Q: What does r2SCAN+rVV10 give for MnThI₆ in No. 146 (anion: I)?
A: The energy of hydrolysis to HI is 0.19 eV per H₂O.